Formula & Space group & System & Theory & Remark & Result \\
\hline
Ba$_{2}$V$_{2}$O$_{5}$ & P4/mmm & - & OFR2 & - & density of states within about 0.4 eV of the Fermi level 0.542 states/eV per atom \\
Zr4Bi3 & I-43d & Sn substituting for Bi, 1 in 12 & LDA & - & density of states within about 0.4 eV of the Fermi level 0.815 states/eV per atom \\
La$_{2}$AgSi & P2$_{1}$/m & neutral Si$_\text{i}$ center, periodic cell with 32 atoms & HSE06 & - & density of states within about 0.4 eV of the Fermi level 0.677 states/eV per atom \\
PtTe & R$\bar{3}$m & I$_\text{Te}$ center, substitution level 1/26 & rVV10 & - & density of states within about 0.4 eV of the Fermi level 0.489 states/eV per atom \\
ordered In$_{4.5}$Ga$_{0.5}$Sn & P4/mmm & neutral Sn$_\text{In}$ center (site 2 of 4), periodic cell with 24 atoms & HSE06 & - & density of states within about 0.4 eV of the Fermi level 0.445 states/eV per atom \\
TaAu$_{4}$ & C2/m & Cr$_\text{Ta}$ center, substitution level 1/6 & v2-sregTM & - & density of states within about 0.4 eV of the Fermi level 0.573 states/eV per atom; spin polarisation near the Fermi level 6.31 %; net spin moment of the cell 4.457 μB; largest spin moment on one atom 3.756 μB \\
monoclinic AlInGa₆As₂Sb₆ & Cm & - & r2SCAN & - & density of states within about 0.4 eV of the Fermi level 0.047 states/eV per atom; energy of mixing from InGa3AsSb3 and AlGa3AsSb3 in the P3m1 structure -0.424 meV/atom \\
Pt$_{17}$AuAg$_{9}$ & I4mm & - & PBEsol & - & density of states within about 0.4 eV of the Fermi level 0.989 states/eV per atom \\
HfRhPdSn & F$\bar{4}$3m & neutral v$_\text{Rh}$ center, periodic cell with 32 atoms & PBEsol & - & density of states within about 0.4 eV of the Fermi level 0.575 states/eV per atom \\
2H-TaS2 & P63/mmc & O substituting for S, 1 in 16 & r2SCAN & doubtful: the cells may differ in a second way, such as a distortion that only some of them made, so their differences needn't come from the stated change & density of states within about 0.4 eV of the Fermi level 0.569 states/eV per atom \\
In$_{2}$Al$_{2}$NAs$_{3}$ & Amm2 & - & r²SCAN+SOC & - & density of states within about 0.4 eV of the Fermi level 0.149 states/eV per atom \\
Ti$_{2}$W$_{3}$C$_{2}$N$_{3}$ & P3m1 & O$_\text{C}$ center (next to 6 W), substitution level 1/8 & PBEsol & - & density of states within about 0.4 eV of the Fermi level 0.481 states/eV per atom; net spin moment of the cell 0.000 μB; largest spin moment on one atom 0.000 μB \\